We ran r2SCAN+rVV10 on Ba2CdBi2 (#36) and found that its B0 is 30 GPa.
When LaPdO3 (#62) is calculated with r2SCAN, the B0 is 174 GPa.
When MgNiSi2O6 (#15) is calculated with r2SCAN+U, the B0 is 134 GPa.
We ran r2SCAN+U+rVV10 on CsTlMnCl4 (#11) and found that its B0 is 16 GPa.